According to rev-vdW-DF2//r²SCAN+rVV10, the etch reaction CuCl(s) + 2 CO(g) → CuCl(CO)2(g) of bulk CuCl (F-43m) (remark: only r2SCAN+rVV10 has a lab check's verdict) has a ΔE$_{rxn}$ per atom removed (overall reaction) of -0.31 eV. At the rev-vdW-DF2 level, an ordered monolayer of the silanetriol C8H20O3Si (O-H* + R-Si(OH)3 → O-Si(OH)2R* + H2O, R = octyl) on hydroxylated monoclinic ZrO$_{2}$(-111) at a bridging-OH density of 4.5 nm⁻² (remark: this kind of calculation missed its lab check; the silanes aren't cross-linked; at one density or more, includes a rearrangement of the surface; at one density or more, protons moved, so the layer isn't quite the equation's product) shows a most favorable packing density by energy per molecule (2.25 or 4.51) of 2.25 molecules/nm². At the DD-r²SCAN level, a complex of a missing O atom and substitutional F on the O site ($\mathrm{v_{O}}$–$\mathrm{F_{O}}$) in hexagonal La$_{2}$O$_{3}$ (in its lowest form at each charge) (remark: the spin is unsure; not checked against measurements) shows a trap level E$_{t}$ − E$_{v}$ (-1/-2) of 5.44 eV, a rate of change with pressure of E$_{T}$ − E$_{V}$ for the (-1/-2) level of 20 meV/GPa and a d(E$_{C}$ − E$_{T}$)/dp, -1/-2 level of -17 meV/GPa. At the HSE06 level, Ti on Hf's site next to interstitial H in HfZrO4 (Pc) (polar orthorhombic phase, Hf and Zr in alternate (001) planes, charge -3, spin 1, about C1 symmetry, nucleus: Zr with 7 O at 2.07 to 2.34 Å, 3.4 Å from the atom with the most spin) (remark: hardly checked against measurements for such a metal; the isotropic part lacks core polarization) shows a ⁹¹Zr anisotropic hyperfine coupling constant b (A∥ = a + 2b) of -0.24 MHz. According to HSE06, a complex of substitutional Ti on the Si site and substitutional P on the Si site ($\mathrm{Ti_{Si}}$–$\mathrm{P_{Si}}$) in β-Si$_{3}$N$_{4}$ (charge 0, spin 1/2, about C1 symmetry, nucleus: Si with 4 N at 1.68 to 1.74 Å, 3.13 Å from the atom with the most spin) (remark: the isotropic part lacks core polarization) has a ²⁹Si principal hyperfine coupling constant (smallest in magnitude) of -15.5 MHz, a ²⁹Si principal hyperfine coupling constant (intermediate in magnitude) of -15.7 MHz and a silicon-29 hyperfine interaction along the principal axis of strongest coupling of -19.3 MHz. According to PBEsol ΔSCF on r²SCAN+rVV10 geometries, a surface O atom (bonded to 2 Zn, and to Cl of the adsorbate; level with the adsorbate-free surface's top heavy atom) beside reacted ClF3 (split into ClF2 (on O and Zn) and F (on Zn)) on adsorbate-free wurtzite-type ZnO(10-10) (coverage 0.75 per nm²) (remark: its lab check passed, but had no case like this; other products may be lower; less sure, as electrons probably drifted into a level that the hole pulls down) has an O 1s core-level binding energy (CLBE, from the surface's pre-adsorption vacuum level, aligned to one measured peak) of 538.43 eV and an O 1s binding energy shift relative to the substrate peak of 2.82 eV. According to optB88-vdW//rev-vdW-DF2, the surface reaction SiI$_{3}$N(C(CH$_{3}$)(NCH(CH$_{3}$)$_{2}$))(CH(CH$_{3}$)$_{2}$)(ads) → iPr-amd(ads) + SiI$_{3}$(ads) on the Co/Si termination of CoSi$_{2}$(110) (iPr-amd: N,N'-diisopropylacetamidinate) (remark: not checked against measurements; a lower, chelated state may have been missed) has a reaction energy relative to isolated adsorbed species, without coadsorbate interactions of -1.90 eV. According to ωB97X-D3(BJ), gaseous NbF5(NHMe2) (name: (dimethylamine)pentafluoroniobium) has a net atomic charge of niobium in the Hirshfeld scheme of 1.03 e, a min. signed Hirshfeld charge on one F atom of -0.26 e, a highest net charge on an individual fluorine atom from Hirshfeld population analysis of -0.23 e and a Hirshfeld fragment charge of the dimethylamine ligand of 0.26 e. At the HSE06 on r²SCAN geometries level, an O atom (neighbours Ga at 1.88 Å (which has 4 O), Zn at 1.99 Å (4 O), Zn at 2.08 Å (5 O), Zn at 2.20 Å (4 O); 2.79 Å from the defect) at an O vacancy (charge 0; the missing O was bonded to 2 In and 2 Zn; nearest metals Zn at 1.4 Å, In at 1.8 Å, Zn at 2.3 Å, In at 3.1 Å and Zn at 3.2 Å) in amorphous In-Ga-Zn oxide (In:Ga:Zn = 1:3:2) (remark: such values missed their lab check; a learned potential made the glass) shows a nuclear quadrupole coupling constant C_Q of ¹⁷O of 3.78 MHz and an asymmetry parameter of the nuclear quadrupole interaction of 0.68. At the PBEsol ΔSCF on r²SCAN+rVV10 geometries level, an N atom (in a molecule with no bond to the surface; bonded to C and W; one of 2 alike) of intact adsorbed W(NtBu)2(NMe2)2 on α-cristobalite SiO2(101) with 2.4 OSiMe3 and 2.4 OH per nm² (coverage 0.61 per nm²) (remark: not checked against measurements; one of several forms of this termination) shows a core-level N 1s binding-energy shift (relative to N bonded to C and W in gaseous W(NtBu)2(NMe2)2) of -0.80 eV. At the r²SCAN+rVV10 + harmonic transition-state theory on rescaled rev-vdW-DF2 geometries and vibrations level, inward migration of H at the Al$_{3}$Ti(110) surface with Al termination (the most weakly bound atom of an adsorbed layer of 10.0 H atoms/nm² (7 per cell), with the others left on the surface, from its most stable site on the surface to that up to 2.15 Å deep, no tunneling) (remark: not checked against measurements) shows a common logarithm of the first-order rate constant (s⁻¹) at 200 °C of 7.8, a common logarithm of the first-order rate constant (s⁻¹) at 300 °C of 8.7 and a common logarithm of the first-order rate constant (s⁻¹) at 400 °C of 9.3. At the PBE0-D3(BJ)//ωB97X-D3(BJ) level, the gas-phase dissociative electron attachment e⁻ + MoO2(NH2)(iPr-amd) → MoO(NH2)(iPr-amd)⁻ + O (iPr-amd: N,N'-diisopropylacetamidinato) (remark: not checked against measurements) shows a thermochemical reaction threshold ΔE(0 K) of 5.51 eV. According to harmonic transition-state theory on rev-vdW-DF2, the reaction Si3H8* → SiH3SiHSiH3* + H* on Si-terminated TaSi2(10-12) precovered with 7.9 Br per nm² (1.53 nm² cell) (remark: this method missed its lab check on clean surfaces' barriers; the layer has a lower arrangement that the search missed; the surface itself rearranges; the layer rearranges into a higher form than its reference, and a lower one may exist; may include a further rebuilding of the surface; only an estimate, as no saddle converged) has a log10(reaction probability per collision from the gas) at 300 °C, site blocking by the layer ignored of -17.4. According to optB88-vdW//rev-vdW-DF2, adsorbed cyclo-C(CH$_{2}$)CHCHCHCH on the (100) surface of iridium (remark: the same calculation in rev-vdW-DF2 missed its lab check on binding energies) has a Gibbs free energy change on adsorption (harmonic) at 200 °C and 10 Pa of -2.69 eV, a Gibbs free energy change on adsorption (harmonic) at 300 °C and 10 Pa of -2.39 eV and a Gibbs free energy change on adsorption (harmonic) at 400 °C and 10 Pa of -2.10 eV. At the LC-ωPBE-D3(BJ)/SMD//B3LYP-D4 level, HF$_{2}$⁻-mediated Si–O bond scission in the SiO$_{2}$ model cluster Si(OSiH$_{3}$)(OH)$_{2}$-OSiH$_{3}$ in water (no further explicit waters, etchant at 1 mol/L, associative path) (remark: this method missed its lab check; with so few waters the barrier may be far off) shows a Gibbs free energy of activation ΔG‡ at 25 °C for the greatest climb from the reactants or any previously reached minimum of 41.3 kJ mol⁻¹ and a log10 of the Eyring rate constant per bond (s⁻¹) at 25 °C and 1 M etchant of 5.6. At the r²SCAN+rVV10 level, the reaction Ga* + 3 HCl(g) + 2 CH3CN(g) → Ga vacancy holding 3 H + GaCl3(CH3CN)2(g) at a top Ga atom (originally bonded to 3 O) on clean β-Ga$_{2}$O$_{3}$(010) surface (1.37 nm² cell) (remark: not checked against measurements; the surface is metastable, as it has a lower form) shows a ΔE$_{rxn}$ per atom removed (overall reaction) of -5.13 eV.